[r²SCAN+SOC] Y2FeIr4P3 (space group P-4m2): m_L(Y) with spins along the c direction = -0.008 Bohr magnetons, m_L(Fe) with spins along the c direction = 0.096 Bohr magnetons
[r2SCAN] HgCaNaF6 (space group P42nm): zz component of the Hg electric-field-gradient tensor in its principal axis system = 24.8 ×10²¹ V/m², Hg quadrupolar asymmetry parameter η_Q = 0.25, Hg quadrupolar coupling magnitude = 232 MHz, highest Hg NQR frequency = 117 MHz
[r²SCAN+rVV10] OsTb4Cl4 (space group C2/c), 189Os Mössbauer spectroscopy: electric quadrupole interaction parameter eQV_zz for osmium = 11.67 mm/s, zz component of the Os electric-field-gradient tensor in its principal axis system = 16.4 ×10²¹ V/m², Os quadrupolar asymmetry parameter η_Q = 0.10
[r²SCAN+rVV10] C22H20F12HgN4P2 (space group P-1): zz component of the Hg electric-field-gradient tensor in its principal axis system = -102 ×10²¹ V/m², Hg quadrupolar asymmetry parameter η_Q = 0.20, Hg quadrupolar coupling magnitude = 952 MHz, highest Hg NQR frequency = 479 MHz
[r²SCAN+rVV10] Pnma iron monoboride (001) on F-43m aluminum phosphide (110) (remark: this method failed a lab check: work of separation): ideal work of separation = 2.01 J/m^2
[r²SCAN with HSE06 band edges] hexagonal La2O3 (space group P-3m1), Ta on La's site, in the growth that favours it most (remark: further charges may be stable): formation energy for E_F in the middle of the band gap = -0.61 eV
[HSE06+SOC] Rb2As3 (space group Fmmm): electrical conductivity per relaxation time σ/τ of the undoped material at 600 K = 0.00072 ×10¹⁸ per Ω m s, electrical conductivity per relaxation time σ/τ of the undoped material at 900 K = 0.027 ×10¹⁸ per Ω m s
[r2SCAN] 4H-SiC covered by a-Sc0.7Hf0.3ON0.43 (remark: a learned potential made the glass): dielectric layer mass density = 5.594 g/cm^3, optical dielectric constant of the insulator = 5.027